Simulation summary

formula; system; functional; remark; core-level Hf 4f7/2 binding-energy shift (relative to the substrate's own line) [eV]; initial-state part of the Hf 4f7/2 shift (relative to the substrate's own line) [eV]; final-state (screening) part of the Hf 4f7/2 shift (relative to the substrate's own line) [eV]
aminated m-HfO₂(001) (3.8 μ-NH₂ nm⁻², 3.8 μ-OH nm⁻²); "surface Hf atom (bonded to 5 O and N, and to O of the adsorbate; 1.2 Å below the adsorbate-free surface's top heavy atom) beside the adsorbed product of the step N-H* + MoO2Cl2 → N-MoO2Cl* + HCl, θ = 0.95 nm⁻²"; r2SCAN ΔSCF on r2SCAN+rVV10 geometries; "its lab check passed, but had no case like this; the surface is metastable, as it has a lower form; the product may have lower forms; less sure for a transition metal in a compound"; -0.30; -0.43; 0.13